compound & system & theory & remark & result \\
\hline
H-terminated Si(100)-(2×1) with one H per dimer atom & reaction Si-H* + ZrCl4 → Si-Cl* + ZrHCl3 (ligand's swap with surface hydrogen), simulation cell of area 1.18 nm² & r2SCAN+rVV10 & so low a frequency is only rough & lower bound on the magnitude of the TS imaginary frequency 29 cm-1 \\
a-SiO$_2$ (1.4 free OH nm⁻²) & etch step (*O)3SiF + HCl(g) → (*O)2SiClF + *OH (HCl breaking the Si-O back bond), Si site with initial bond lengths Si-F 1.58 Å and Si-O 1.63, 1.63, 1.65 Å, breaking the 1.65 Å bond, 1.45 nm² cell & r2SCAN+rVV10 & one patch of a glass that a learned potential made; one site of one small amorphous model; other bonds change too; the surface is metastable, as it has a lower form; so low a frequency is only rough & lower bound on the magnitude of the TS imaginary frequency 168 cm-1 \\
amorphous Si3N4 with 4.3 NH2 and 4.3 NH per nm² & etch step (*N)3Si(NH2) + HF(g) + H2O(g) → (*N)3SiF + H2O(g) + NH3(g) (HF replacing NH2, with H2O as the proton's relay), at the Si that starts bonded to N at 1.72, N at 1.75, N at 1.77 and N at 1.77 Å, whose 1.72 Å bond breaks, 1.16 nm² cell & r2SCAN+rVV10 & one patch of a glass that a learned potential made; one site of one small amorphous model; the saddle covers only a later part of the step; the surface is metastable, as it has a lower form; so low a frequency is only rough & lower bound on the magnitude of the TS imaginary frequency 177 cm-1 \\
H-passivated Si$_{0.5}$Ge$_{0.5}$(001)-(2×1) strained to the Si lattice constant (−2.0%) & reaction Si3H8(g) + H* → SiH3* + Si2H6(g) (exchange with a surface group; the molecule's Si atom gives one of its own H atoms to the leaving group, and takes the surface's) at a surface Si atom, surface supercell of 2.36 nm² & r2SCAN+rVV10 & one random arrangement of the alloy & lower bound on ν$_{imag}$ at the transition state 39 cm-1 \\
Ge(111) with a single chlorine atom chemisorbed on each first-layer germanium atom & etch step (*Ge)3GeCl + H2O(g) + H2O(g) → (*Ge)3Ge(OH) + HCl(g) + H2O(g) (H2O replacing Cl, with a second H2O as the proton's relay), in-plane cell area of 1.25 nm² & r2SCAN+rVV10 & so low a frequency is only rough & lower bound on the magnitude of the TS imaginary frequency 57 cm-1 \\